Calculated properties

| Formula | Theory | Ideal work of separation [J/m2] | Minimum distance across the interface d_min [Å] | Interface dipole potential [eV] |
|---|---|---|---|---|
| P-4m2 HgCdTe2(100) [zincblende (110)] on Pnna GeAsSe(001) | r2SCAN+rVV10 | 0.172 | 3.50 | -0.0225 |